Computed values

When the radium bismuth iron oxide Ra2BiFeO6 (space group Fm-3m, no. 225) is calculated with r²SCAN+U, the net magnetic moment μ is 0.00 Bohr magnetons per atom.
We ran r²SCAN+rVV10 on ScOBr (space group Pmmn, no. 59) and found that its bulk modulus B is 39 GPa.
When Pd8Ga2Ge (space group Immm) is calculated with r²SCAN, the Vzz(Ga) is -1.13 ×10²¹ V/m², the asymmetry parameter of the electric field gradient at Ga is 0.14, the absolute value of the nuclear quadrupole coupling constant of gallium is 4.67 MHz, the max. NQR freq. (Ga) is 2.34 MHz, the Vzz(Ge) is 2.71 ×10²¹ V/m² and the asymmetry parameter of the electric field gradient at Ge is 0.21.
When Y4N2S3 (space group Pnnm) is calculated with r²SCAN, the formation energy relative to the convex hull is 42 meV/atom, the energy of cohesion is 6.08 eV/atom and the mass per unit volume is 4.35 g/cm^3.
When the lithium lanthanum cobalt oxide LiLa4CoO8 (space group Cmmm, no. 65) is calculated with r²SCAN+U, the dE_g/dP is 10.3 meV/GPa, the calculated slope of Eg versus the natural logarithm of volume is -1.55 eV, the calculated dE_g^dir/d ln V is -1.74 eV, the log-log slope of magnetic moment versus volume is 0.27 and the inverse volume compressibility is 151 GPa.
When CsLiLa2O4 (space group Cmcm) is calculated with r²SCAN shifted to the HSE06 gap, the real part of the refractive index for E ∥ a at 589 nm is 1.96, the b-axis refractive index at 589 nm is 1.94 and the refractive index n in the crystallographic c direction at λ = 589 nm is 1.95.
We ran r²SCAN+rVV10 on Ag2PbPuCl8 (space group P-1) and found that its formation energy relative to the convex hull is 47 meV/atom, its energy of cohesion is 3.41 eV/atom, its mass per unit volume is 4.83 g/cm^3 and its DFT+SOC formation energy is -1.421 eV/atom.
We ran r²SCAN on RaSbO2Cl (space group Cmcm, no. 63) and found that its volume is 22.5 A^3/atom.
When Hf2PS (space group R3m, no. 160) is calculated with r²SCAN, the g(EF) is 0.57 per eV per atom.
We ran r²SCAN on Ac2H4Te (space group R-3m) and found that its energy separation ΔE to the next valence band is 0.00 eV.
When Pb3Y2Sn3S12 (space group Pmc21) is calculated with r²SCAN shifted to the HSE06 gap, the n(0) is 2.89, the optical dielectric constant is 8.36, the optical constant n at 589 nm is 3.28, the optical anisotropy Δn in the long-wavelength limit is 0.057, the 589 nm birefringence is 0.163 and the direct absorption onset at α = 1 μm⁻¹ is 1.93 eV.
We ran r²SCAN on intermetallic MgPdAu4 (space group C2/m, no. 12) and found that its R at λ = 450 nm is 50 %, its R at λ = 550 nm is 56 %, its R at λ = 633 nm is 64 % and its R at λ = 650 nm is 65 %.
We ran r²SCAN on intermetallic SrNiIn (space group C2/m, no. 12) and found that its per-atom electron population of the occupied Ni(3d) states is 9.0, its centroid of the occupied Ni 3d PDOS (EF = 0) is -1.53 eV, its per-atom electron population of the occupied In(5s) states is 1.5, its centroid of the occupied In 5s PDOS (EF = 0) is -5.49 eV, its per-atom electron population of the occupied In(5p) states is 2.7 and its centroid of the occupied In 5p PDOS (EF = 0) is -1.89 eV.
When intermetallic TaV4Fe5 (space group P4/mmm, no. 123) is calculated with r²SCAN, the N(EF) with SOC is 0.76 per eV per atom and the cohesive energy with SOC is 4.95 eV/atom.
When intermetallic AuInSn (space group P-1, no. 2) is calculated with r²SCAN, the per-atom electron population of the occupied Au(5d) states is 9.6, the centroid of the occupied Au 5d PDOS (EF = 0) is -5.28 eV, the per-atom electron population of the occupied In(5s) states is 1.4, the centroid of the occupied In 5s PDOS (EF = 0) is -4.88 eV, the per-atom electron population of the occupied In(5p) states is 1.9 and the centroid of the occupied In 5p PDOS (EF = 0) is -3.91 eV.
We ran r²SCAN+rVV10 on KSbS3 (space group P21, no. 4) and found that its me* (DOS) is 1.3 m0, its electron effective density of states (Nc) at room temperature is 3.8e+19 cm^-3, its ΔE to next CB is 0.14 eV, its effective mass (holes) is 1.0 m0, its hole DOS mass mdh is 1.3 m0 and its effective density of states in the valence band at room temperature is 3.9e+19 cm^-3.
We ran r²SCAN on the calcium titanium rhodium boride Ca2TiRh5B2 (space group P4/mbm, no. 127) and found that its per-atom electron population of the occupied Ti(3d) states is 2.7, its centroid of the occupied Ti 3d PDOS (EF = 0) is -2.19 eV, its per-atom electron population of the occupied Rh(4d) states is 8.4, its centroid of the occupied Rh 4d PDOS (EF = 0) is -2.82 eV, its per-atom electron population of the occupied B(2p) states is 2.5 and its centroid of the occupied B 2p PDOS (EF = 0) is -4.12 eV.
When La2MgRh4Ga3 (space group P-4m2) is calculated with r²SCAN, the interband imaginary permittivity ε″ at 3 eV is 13 and the interband imaginary permittivity ε″ at 5 eV is 5.4.
When intermetallic Mg2Pd5Bi (space group I4/mmm, no. 139) is calculated with r²SCAN, the ΔEf is -0.47 eV/atom.
When Cu6La2CaBa3O13 (space group Cm, no. 8) is calculated with HSE, the max abs(m) in Cu atomic spheres is 0.69 Bohr magnetons.
We ran r²SCAN+rVV10 on Er(IO3)3·2H2O (space group P-1) (remark: 4f levels left out) and found that its formation energy relative to the convex hull is 0.0 meV/atom, its mass per unit volume is 5.23 g/cm^3 and its DFT+SOC formation energy is -1.116 eV/atom.
We ran r²SCAN+U shifted to the HSE06 gap on MoO5P (space group Cc, no. 9) and found that its b-axis refractive index at 589 nm is 1.97, its index of refraction at 589 nm for light polarized 28° from the c-axis is 2.03 and its refractive index at 589 nm in a direction 56° from the a axis is 2.18.
When intermetallic La3Pt5 (space group C2/m, no. 12) is calculated with r²SCAN, the average La Bader charge is 1.59 e and the average Pt Bader charge is -0.96 e.
When the nickel chromium oxide NiCr5O9 (space group P-3, no. 147) is calculated with r²SCAN+U, the mass per unit volume is 5.29 g/cm^3.
We ran r²SCAN+rVV10 on the yttrium silver tin selenide Y3Ag3SnSe8 (space group R-3m, no. 166) and found that its L* (CIELAB colour) is 61, its color coordinate a* is -3, its CIE 1976 b* coordinate is -4 and its C* (CIELAB color) is 5.
We ran r²SCAN on CrSnS2 (space group R-3m) and found that its N(EF) with SOC is 0.19 per eV per atom.
When the barium gold antimonide Ba6Au5Sb (space group Immm, no. 71) is calculated with r²SCAN, the interband imaginary permittivity ε″ at 0.5 eV is 46, the interband imaginary permittivity ε″ at 0.75 eV is 24, the interband imaginary permittivity ε″ at 1 eV is 13, the interband imaginary permittivity ε″ at 1.25 eV is 9.5, the interband imaginary permittivity ε″ at 1.5 eV is 13 and the interband imaginary permittivity ε″ at 2 eV is 9.6.
When the zinc telluride ZnTe (space group P42/mnm, no. 136) is calculated with r²SCAN+rVV10 shifted to the HSE06 gap, the refractive index perpendicular to the c axis at 589 nm is 2.93 and the refractive index n in the crystallographic c direction at λ = 589 nm is 2.90. In experiments on ZnTe (cubic (-43m), F-43m), the refractive index is 2.91 (at 700 nm). In experiments on ZnTe (cubic, point group -43m, F-43m), the refractive index is 3.06 (single crystal, at 589 nm).
We ran r²SCAN on intermetallic Ca6AgGa (space group I4/mmm, no. 139) and found that its L* (CIELAB colour) is 86, its color coordinate a* is -1, its CIE 1976 b* coordinate is 19 and its C* (CIELAB color) is 19.
We ran r²SCAN on the hafnium titanium zinc nitride HfTi2ZnN (space group P4/mmm, no. 123) and found that its m(Hf) is 0.04 Bohr magnetons and its m(Ti) is 0.25 Bohr magnetons.
We ran r²SCAN shifted to the HSE06 gap on CaCu2S2 (space group Pnma) and found that its n(0) is 2.72, its optical dielectric constant is 7.41, its optical constant n at 589 nm is 3.08, its optical anisotropy Δn in the long-wavelength limit is 0.104, its 589 nm birefringence is 0.068 and its direct absorption onset at α = 1 μm⁻¹ is 2.03 eV.
When the bismuth palladium chloride BiPdCl6 (space group C2/m, no. 12) is calculated with r²SCAN+rVV10, the Pd-site μ_spin magnitude (incl. SOC) is 0.46 Bohr magnetons.